DFT results

CoAuAg2 (R3m)
functional: HSEsol
calculated band gap: 0.00 eV

Ti2Zn2C (R-3m)
functional: HSE12s+SOC
calculated band gap: 0.00 eV

hexagonal close-packed aluminum
functional: HSEsol
calculated band gap: 0.00 eV
measured: Al (phase not stated): band gap 0 eV (a metal, no gap)

tetragonal aluminum phosphate (I-4, no. 82)
functional: MN12-SX
calculated band gap: 7.24 eV
measured: AlPO4 (phase not stated): optical gap 8.1 eV